Simulation summary

HSE06 on r²SCAN geometries gives an O atom (bonded to 2 In and 2 Zn; 3.56 Å from the defect) at interstitial H (charge -1; as a hydroxyl; nearest metals In at 2.7 Å, In at 2.8 Å, In at 2.8 Å, Ga at 2.8 Å and Ga at 2.9 Å) in InGaZnO4 in a low-density amorphous state at 4.75 g/cm³ (remark: such values missed their lab check; a learned potential made the glass; it may ionize in a larger cell; metals trap two of the electrons, and in HSE06 such forms are almost never as stable as charge +1; includes a lasting rearrangement of the glass) a ¹⁷O C_Q of -3.16 MHz.